MgSb (No. 61) by r2SCAN+rVV10 -> minimum Mg–Sb interatomic distance 2.84 Å
BaRh$_2$P$_4$ (No. 139) by r2SCAN meta-GGA -> shortest P–P distance 2.24 Å, minimum Rh–P interatomic distance 2.31 Å, minimum Ba–P interatomic distance 3.28 Å
Sr$_2$NiGe$_3$ (No. 25) by r2SCAN meta-GGA -> minimum Ni–Ge interatomic distance 2.31 Å, shortest Ge–Ge distance 2.52 Å, minimum Sr–Ge interatomic distance 3.26 Å, minimum Sr–Ni interatomic distance 3.33 Å
MgThSe3 (Cmcm) by r2SCAN meta-GGA -> minimum Mg–Se interatomic distance 2.58 Å, minimum Th–Se interatomic distance 2.94 Å
NbRh$_4$Ga$_3$ (No. 51) by r2SCAN meta-GGA -> minimum Rh–Ga interatomic distance 2.60 Å, minimum Nb–Rh interatomic distance 2.67 Å
Mg$_2$Sn (magnesium stannide) (No. 62) by r2SCAN meta-GGA -> minimum Mg–Sn interatomic distance 2.81 Å
ScPt$_3$Ge$_2$ (No. 12) by r2SCAN meta-GGA -> minimum Pt–Ge interatomic distance 2.36 Å, minimum Sc–Pt interatomic distance 2.84 Å, minimum Sc–Ge interatomic distance 2.92 Å
PN$_4$H$_8$Cl (No. 60) by r2SCAN+rVV10 -> minimum N–H interatomic distance 1.01 Å, minimum P–N interatomic distance 1.61 Å, minimum H–Cl interatomic distance 2.28 Å